{"compound": "Tl3Pb2US6", "space_group": "C2/m, no. 12", "method": "r2SCAN+rVV10 shifted to the HSE06 gap", "refractive index at 589 nm at 6° to the c axis": 3.06, "index of refraction at 589 nm approximately perpendicular to the bc-plane": 3.12, "real part of the refractive index for E ∥ b at 589 nm": 3.13}
{"compound": "Ca3PdAs2", "space_group": "Pnma", "method": "r2SCAN shifted to the HSE06 gap", "refractive index n along [100] at λ = 589 nm": 3.39, "real part of the refractive index for E ∥ b at 589 nm": 3.79, "c-axis refractive index at 589 nm": 3.54}
{"compound": "WH2Br6", "space_group": "C2/c, no. 15", "method": "r2SCAN+U+rVV10 shifted to the HSE06 gap", "refractive index at 589 nm at 37° to the c axis": 2.06, "real part of the refractive index for E ∥ b at 589 nm": 2.34, "n (λ = 589 nm, E at 31° to a)": 2.44}
{"compound": "Cs2PbV3F12", "space_group": "C2/m, no. 12", "method": "r2SCAN+U shifted to the HSE06 gap", "refractive index at 589 nm at 53° to the c axis": 1.12, "real part of the refractive index for E ∥ b at 589 nm": 1.44, "n (λ = 589 nm, E at 16° to a)": 1.63}
{"compound": "LuYV2O8", "space_group": "I-4m2, no. 119", "method": "r2SCAN shifted to the HSE06 gap", "n_o(589 nm)": 2.04, "c-axis refractive index at 589 nm": 2.22}
{"compound": "AgZrVO5", "space_group": "C2/c, no. 15", "method": "r2SCAN shifted to the HSE06 gap", "index of refraction at 589 nm approximately perpendicular to the bc-plane": 2.11, "real part of the refractive index for E ∥ b at 589 nm": 2.17, "refractive index at 589 nm at 3° to the c axis": 2.22}
{"compound": "thulium orthochromite", "space_group": "Pnma, no. 62", "method": "r2SCAN+U shifted to the HSE06 gap", "refractive index n along [100] at λ = 589 nm": 2.15, "real part of the refractive index for E ∥ b at 589 nm": 2.10, "c-axis refractive index at 589 nm": 2.13}
{"compound": "La5GaSe8", "space_group": "I-4", "method": "r2SCAN+rVV10 shifted to the HSE06 gap", "n_o(589 nm)": 3.36, "c-axis refractive index at 589 nm": 3.26}